Calculated properties

## InF3 surface with (01-12) orientation, ligand transfer F* + AlCl(CH3)2 → Cl* + AlF(CH3)2, which hands Cl to a top In atom (originally bonded to 6 F; already with 1 Cl in place of as many F), 1.17 nm² cell
transition-state theory on r²SCAN+rVV10 results
remark: this method missed its lab check on barriers; a barrierless path may exist; a higher saddle may lie on the way; a lower path may exist; other bonds change too; the barrier may be largely the molecule's release from another site; the products lie above the transition state
log10 k (k in s⁻¹) at 150 °C, starting from the adsorbed state: -0.7
log10 k (k in s⁻¹) at 250 °C, starting from the adsorbed state: 1.8
log10 k (k in s⁻¹) at 350 °C, starting from the adsorbed state: 3.5

## single-silanol-terminated (101) surface of α-cristobalite SiO2 with a hydroxyl density of 4.9 nm⁻², etch step (*O)3SiF + HF(g) + H2O(g) → (*O)2SiF2 + *OH + H2O(g) (HF breaking the Si-O back bond, with H2O as the proton's relay; biaxially strained by -4%), 1.50 nm² cell
transition-state theory on r²SCAN+rVV10 results
remark: this method missed its lab check on barriers; the products lie above the transition state
log₁₀ of the surface reaction rate constant k (s⁻¹) from the adsorbed state at 25 °C: -9.5
log₁₀ of the surface reaction rate constant k (s⁻¹) from the adsorbed state at 250 °C: -0.3
log₁₀ of the surface reaction rate constant k (s⁻¹) from the adsorbed state at 600 °C: 4.6

## Co(0001) clean surface, reaction OH* → O* + H* (ligand's decomposition on a metal; following H2O → OH* + H), 0.84 nm² cell
transition-state theory on RPBE//r²SCAN+rVV10 results
remark: not checked against measurements
log10 of the rate constant in s⁻¹ at 100 °C: 1.3
log10 of the rate constant in s⁻¹ at 200 °C: 3.8
log10 of the rate constant in s⁻¹ at 300 °C: 5.3
log10 of the rate constant in s⁻¹ at 400 °C: 6.5

## clean Si(001)-(2×1) surface, reaction AsH2C(CH3)3(g) → AsHC(CH3)3* + H* (dissociative adsorption) at neighbouring atoms of two dimers in one row (bare Si and bare Si), 2.36 nm² cell
transition-state theory on RPBE//r²SCAN+rVV10 results
remark: r2SCAN+rVV10 missed its lab check on barriers; the path was followed in a higher electronic state
log10 k (s⁻¹) for barrier crossing from the adsorbed state, 400 °C: 12.2

## Ni(111) bearing 4.8 terrace Cl per nm², etch step *NiCl + *Cl → NiCl2(g) (the Ni is an adatom, and takes Cl from the terrace), 0.83 nm² cell
transition-state theory on r²SCAN+rVV10 results
remark: not checked against measurements; another form of the site takes a further ligand with no barrier; the products lie above the transition state; the saddle may be that of another motion
log10 of the rate constant for crossing the barrier (in s⁻¹) at 25 °C: 10.4
log10 of the rate constant for crossing the barrier (in s⁻¹) at 250 °C: 11.4
log10 of the rate constant for crossing the barrier (in s⁻¹) at 600 °C: 11.8

## (0001)-oriented β-Si3N4 covered by NH2 and NH species at respective areal densities of 6.0 and 6.0 per nm², etch step (*N)2(*NH)Si(CH3) + HCl(g) → (*N)2(*NH)SiCl + CH4(g) (HCl replacing CH3), 1.50 nm² cell
transition-state theory on rev-vdW-DF2//r²SCAN+rVV10 results
remark: r2SCAN+rVV10 missed its lab check on barriers; a higher saddle may lie on the way; a proton is already shared or passed in the adsorbed state; the saddle may be that of another motion
log₁₀ of the surface reaction rate constant k (s⁻¹) from the adsorbed state at 25 °C: -17.7
log₁₀ of the surface reaction rate constant k (s⁻¹) from the adsorbed state at 250 °C: -3.9
log₁₀ of the surface reaction rate constant k (s⁻¹) from the adsorbed state at 600 °C: 3.4

## otherwise H-passivated Ge(001)-2×1 surface, reaction CH2CH(CH3)2* → H* + CH2C(CH3)2(g) (β-hydride elimination; the group's β H atom goes to the Ge atom that bore the alkyl) at the two atoms of one dimer (Ge-CH2CH(CH3)2 and Ge-H), 2.56 nm² cell
transition-state theory on HSE06-D3(BJ)//r²SCAN+rVV10 results
remark: not checked against measurements
log10 of the rate constant in s⁻¹ at 300 °C: -12.4
log10 of the rate constant in s⁻¹ at 400 °C: -8.4
log10 of the rate constant in s⁻¹ at 500 °C: -5.5

## (2×1) Si0.5Ge0.5(100) with one hydrogen atom chemisorbed on each atom of the surface dimers, etch step (*Ge)(*GeH)(*Si)Si(OH) + H2O(g) + H2O(g) → (*Ge)(*Si)Si(OH)2 + *GeH2 + H2O(g) (H2O breaking the Si-Ge dimer bond, with a second H2O as the proton's relay), at the Si that starts bonded to O at 1.66, Si at 2.36, Ge at 2.40 and Ge at 2.46 Å, whose 2.46 Å bond breaks, 1.22 nm² cell
transition-state theory on RPBE//r²SCAN+rVV10 results
remark: r2SCAN+rVV10 missed its lab check on barriers; one random arrangement of the alloy; the saddle may be that of another motion
log₁₀ of the surface reaction rate constant k (s⁻¹) from the adsorbed state at 25 °C: -11.0
log₁₀ of the surface reaction rate constant k (s⁻¹) from the adsorbed state at 250 °C: -1.5

## hydroxylated α-Al2O3(0001), with 15.3 bridging OH per nm², reaction O-H* + O-Al(OH)2* → (O)2Al(OH)* + H2O (condensation; following O-H* + AlMe3 → O-AlMe2* + CH4 and then O-AlMe2* + H2O → O-AlMe(OH)* + CH4 and then O-AlMe(OH)* + H2O → O-Al(OH)2* + CH4; the grafted Al is bonded to one O and one OH of the surface), 1.37 nm² cell
transition-state theory on r²SCAN+rVV10 results
remark: not checked against measurements; the products lie above the transition state
log₁₀(k/s⁻¹) for barrier crossing at 100 °C: 3.7
log₁₀(k/s⁻¹) for barrier crossing at 200 °C: 5.6
log₁₀(k/s⁻¹) for barrier crossing at 300 °C: 6.8
log₁₀(k/s⁻¹) for barrier crossing at 400 °C: 7.6

## bare h-La2O3(0001) slab, ligand transfer O* + SOCl2 → O-SOCl* + Cl*, which hands Cl to a top La atom (originally bonded to 6 O), 1.20 nm² cell
transition-state theory on ωB97M-V//r²SCAN+rVV10 results
remark: not checked against measurements; a lower path may exist
log10 k (k in s⁻¹) at 150 °C, starting from the adsorbed state: 11.5
log10 k (k in s⁻¹) at 250 °C, starting from the adsorbed state: 11.6
log10 k (k in s⁻¹) at 350 °C, starting from the adsorbed state: 11.7

## GaP(110) slab, otherwise clean, reaction Ga(CH3)2* → GaCH3* + CH3* (decomposition of an adsorbed fragment; the group's CH3 moves to a surface Ga atom that is bonded to its site, and its Ga atom bonds to a surface Ga atom that is bonded to its site) at two bonded surface atoms (Ga-CH3 and P-Ga(CH3)2), 1.25 nm² cell
transition-state theory on r²SCAN+rVV10 results
remark: this method missed its lab check on barriers
log₁₀(k/s⁻¹) for barrier crossing at 400 °C: 8.2
log₁₀(k/s⁻¹) for barrier crossing at 550 °C: 9.0
log₁₀(k/s⁻¹) for barrier crossing at 700 °C: 9.5

## bare InP(110), reaction Zn(CH3)2(g) → ZnCH3* + CH3* (dissociative adsorption; ZnCH3 goes to the P atom and CH3 to the In atom) at two top atoms that face each other across a trough (bare In and bare P), 1.47 nm² cell
transition-state theory on ωB97M-V//r²SCAN+rVV10 results
remark: r2SCAN+rVV10 missed its lab check on barriers
log10 k (s⁻¹) for barrier crossing from the adsorbed state, 400 °C: 10.8
log10 k (s⁻¹) for barrier crossing from the adsorbed state, 550 °C: 11.3
log10 k (s⁻¹) for barrier crossing from the adsorbed state, 700 °C: 11.6